First-principles data

| compound | case | functional | remark | shortest adsorbate-surface Cl(ads)···H(surf) contact (non-bonded) [Å] | maximum adsorption-induced Mo–Cl bond length change [Å] |
|---|---|---|---|---|---|
| MoCl₅ adsorbed on Si(111)-(1×1)-H with monolayer H termination of the top Si atoms | coverage 0.87 per nm², intact | r2SCAN+rVV10 | the gap nearly closes, so it's sensitive to the cell and method | 2.92 | 0.035 |